[DFT-PBEsol] ZrTiCo2 (P4/mmm), P4/mmm order with 67% unlike pairs: DOS within ~0.4 eV of EF = 1.153 states/eV per atom, spin polarisation near the Fermi level = 2.55 %, largest atomic spin magnetic moment = 0.597 μ_B, relative energy E_rel (reference: Fm-3m ordering) = -0.892 meV per atom
[rev-vdW-DF2] hexagonal Co3GeTe2 (P6_3/mmc, No. 194): DOS within ~0.4 eV of EF = 1.098 states/eV per atom, spin polarisation near the Fermi level = -27.88 %, largest atomic spin magnetic moment = 0.435 μ_B
[mBEEF] orthorhombic Ti5CrMn6 (Immm, No. 71), at 7.5 GPa: DOS within ~0.4 eV of EF = 0.914 states/eV per atom
[r2SCAN+rVV10] monoclinic ReMo2PtSe8 (P2/m, No. 10): DOS within ~0.4 eV of EF = 0.623 states/eV per atom
[DFT (LDA)] AuSnSb (P4222): DOS within ~0.4 eV of EF = 0.385 states/eV per atom
[DFT-r2SCAN] cubic LiMnAu2 (Fm-3m, No. 225), parallel spin alignment: DOS within ~0.4 eV of EF = 0.349 states/eV per atom, spin polarisation near the Fermi level = -42.94 %, largest atomic spin magnetic moment = 4.085 μ_B
[r2SCAN+rVV10] monoclinic TiSn2PtSe8 (Cm, No. 8): DOS within ~0.4 eV of EF = 0.235 states/eV per atom
[BLYP] monoclinic VAg4 (C2/m, No. 12): DOS within ~0.4 eV of EF = 0.714 states/eV per atom, largest atomic spin magnetic moment = 2.322 μ_B
[DFT-HSE06] trigonal VMoP2 (P3m1, No. 156): DOS within ~0.4 eV of EF = 0.393 states/eV per atom
[BEEF-vdW] triclinic C14H12N2Se4 (P-1, No. 2): DOS within ~0.4 eV of EF = 0.108 states/eV per atom
[BEEF-vdW] orthorhombic TaAl2O4 (Imma, No. 74), at the lattice parameters of TaGa2O4: DOS within ~0.4 eV of EF = 0.507 states/eV per atom
[rev-vdW-DF2] trigonal Sn3Pt2Se10 (P-3m1, No. 164), (0001) plane strained biaxially by -1%: DOS within ~0.4 eV of EF = 0.171 states/eV per atom, total energy per atom referenced to zero strain = 1.993 meV per atom, mean biaxial stress (tension positive) = -1.326 GPa
[DFT-HSE06] hexagonal Sc3TiP2 (P6_3/mmc, No. 194), at 6 GPa: DOS within ~0.4 eV of EF = 0.400 states/eV per atom
[TM] monoclinic ordered Mg2AgAu2In0.5Ga0.5 (P2/m, No. 10): DOS within ~0.4 eV of EF = 0.255 states/eV per atom
[MS-B86bl] tetragonal YRu4Si6 (I-42m, No. 121): DOS within ~0.4 eV of EF = 0.372 states/eV per atom
[mBEEF] orthorhombic Co5Pb (Cmmm, No. 65), without spin polarization: DOS within ~0.4 eV of EF = 1.685 states/eV per atom
[DFT (LDA)] monoclinic HfSn3S4Se2Te2 (Cm, No. 8), (001) plane strained biaxially by -2.4%: DOS within ~0.4 eV of EF = 0.258 states/eV per atom
[rev-vdW-DF2] monoclinic C2H3HgClN (P2_1/m, No. 11): DOS within ~0.4 eV of EF = 0.091 states/eV per atom
[TM] orthorhombic HfRhP (Pnma, No. 62), (001) plane strained biaxially by -1.5%: DOS within ~0.4 eV of EF = 0.218 states/eV per atom
[DFT-r2SCAN] Ta2Au9Ni (P4/mmm): DOS within ~0.4 eV of EF = 1.058 states/eV per atom, single-crystal elastic constant C11 = 162.9 GPa, single-crystal elastic constant C12 = 183.5 GPa, single-crystal elastic constant C13 = 172.8 GPa, single-crystal elastic constant C33 = 173.0 GPa, single-crystal elastic constant C44 = 10.35 GPa
[DFT-r2SCAN] Fe4N3 (I4/mmm), spins alternating (100) planes: DOS within ~0.4 eV of EF = 0.713 states/eV per atom, largest atomic spin magnetic moment = 2.618 μ_B
[TM] tetragonal Fe5GaAl2 (I4/mmm, No. 139): DOS within ~0.4 eV of EF = 0.874 states/eV per atom, spin polarisation near the Fermi level = -27.10 %, largest atomic spin magnetic moment = 2.168 μ_B
[DFT-r2SCAN] triclinic V8O15 (P-1, No. 2), ε = +2.25% along [010], all other strain components zero: DOS within ~0.4 eV of EF = 0.398 states/eV per atom, spin polarisation near the Fermi level = 99.85 %, largest atomic spin magnetic moment = 1.226 μ_B, total energy per atom referenced to zero strain = 5.717 meV per atom, uniaxial stress (tension positive) = 8.001 GPa
[MS-B86bl] Sn9Si2C (P3m1), -2.4% uniaxial strain along [1-100]: DOS within ~0.4 eV of EF = 0.204 states/eV per atom
[DFT-PBEsol] orthorhombic Hf2Ga3Si (Fddd, No. 70): DOS within ~0.4 eV of EF = 0.657 states/eV per atom
[optB88-vdW] Nb2SSeTe2 (P3m1), P3m1 order with 0% unlike pairs: DOS within ~0.4 eV of EF = 0.764 states/eV per atom
[DFT-PBEsol] Nb6Co7 μ phase, at 15 GPa: DOS within ~0.4 eV of EF = 1.199 states/eV per atom, spin polarisation near the Fermi level = -0.20 %, largest atomic spin magnetic moment = 0.061 μ_B
[LAK] trigonal ordered SnS1.5Se0.25Te0.25 (P3m1, No. 156): DOS within ~0.4 eV of EF = 0.135 states/eV per atom
[DFT-r2SCAN] Sc6TiV3Ag2 (I4mm) (remark: not the ground state; doubtful): DOS within ~0.4 eV of EF = 0.892 states/eV per atom, spin polarisation near the Fermi level = -28.58 %, largest atomic spin magnetic moment = 2.827 μ_B
[PBEsol+SOC] tetragonal USn3 (P4/mmm, No. 123): DOS within ~0.4 eV of EF = 1.376 states/eV per atom, largest atomic spin magnetic moment = 1.330 μ_B, highest atom-resolved orbital moment mL in absolute value = 1.839 μ_B
[DFT-r2SCAN] monoclinic RhMnNi2Se8 (C2/m, No. 12) (remark: not the ground state): DOS within ~0.4 eV of EF = 0.356 states/eV per atom, spin polarisation near the Fermi level = 7.97 %, largest atomic spin magnetic moment = 3.308 μ_B
[BEEF-vdW] trigonal ordered PtS0.25Se1.5Te0.25 (P3m1, No. 156): DOS within ~0.4 eV of EF = 0.285 states/eV per atom